Mo₂BGa (space group P6₃/mmc, no. 194) by HSE -> density of electronic states g(E) within roughly 0.2 eV on either side of the Fermi level 0.352 states/eV per atom
Sr₂HgO₂Br₂ (space group C2/m, no. 12) by r²SCAN -> static dielectric constant 10
ordered PtS₁.₅Se₀.₅ (space group Pm, no. 6) by rVV10 (remark: without LO-TO splitting) -> highest Γ-point phonon frequency 315 1/cm
NiAu₃ (space group I4/mmm, no. 139) by EAM (force field) -> volume 16 Å^3/atom
Na2H2SSe (space group Pm) by rMGGAC -> theoretical lowest direct bandgap 4.202 eV
C₅Sn₃ (space group R3m, no. 160) by r²SCAN (remark: without LO-TO splitting) -> highest Γ-point phonon frequency 954 1/cm
In₂Ga₄AlP₇ (space group Imm2, no. 44) by PET-MAD-S 1.6 (machine-learned potential) (remark: without LO-TO splitting) -> highest Γ-point phonon frequency 447 1/cm
RhPt₃ (space group Pmmm, no. 47) by r²SCAN+rVV10 -> density of electronic states g(E) within roughly 0.2 eV on either side of the Fermi level 1.795 states/eV per atom
RuCoPbO6 (space group P312), at 8 GPa by HSE (remark: doubtful) -> theoretical band gap E_g 1.2 eV
MgAlInSe₄ (space group Imma, no. 74) by HSE -> reciprocal of the direction-averaged inverse hole effective mass 0.659 mₑ, energy relative to the composition-weighted average of MgAl₂Se₄ and MgIn₂Se₄ in their Fd3̄m forms 14.09 meV/atom
BeHgS₂ (space group Cm, no. 8), under biaxial strain of +1.5% in the (001) plane by r²SCAN -> volume 20 Å^3/atom
BrI (space group Cmcm, no. 63) by PET-OMAD-S+D3(BJ) (machine-learned potential) -> maximum zone-centre phonon frequency ω_max of the modelled cell 183.4 1/cm
NaSbOCl₄ (space group C2/m, no. 12) by HSE06+D3(BJ) -> bulk modulus 30 GPa
ordered MnIn₀.₅Al₀.₅ (space group P4/mmm, no. 123) by GGA-PBEsol -> bulk modulus 132 GPa
ZnGa4As4S (space group R3m) by GGA-PBEsol -> volume 22 Å^3/atom
NiCu₂Si (space group I4/mmm, no. 139) by MACE-MPA-0 (machine-learned potential) -> single-crystal elastic constant C44 71.67 GPa, ν (Hill average) 0.389